First-principles data

r2SCAN+rVV10 on r2SCAN geometries run on cubic BeSe in F-43m, cleavage along the (100) plane, cleaved between atomic layers 1.29 Å apart, one surface Se-terminated and the other Be-terminated (remark: not checked against measurements) finished: ideal cleavage strength (rigid separation, estimated at the opening where the r2SCAN stress peaks) = 33.6 GPa
PBEsol on rescaled r2SCAN geometries run on LiNbO3 in R3c, cleavage on the (10-11) plane, LiNbO3-type structure, a corrugated cut whose sides interlock by 0.60 Å, with O outermost on both sides (remark: not checked against measurements; this cut was chosen for its relaxed work, and a flat one may break fewer bonds) finished: ideal cleavage strength (rigid separation, estimated at the opening where the r2SCAN stress peaks) = 26.0 GPa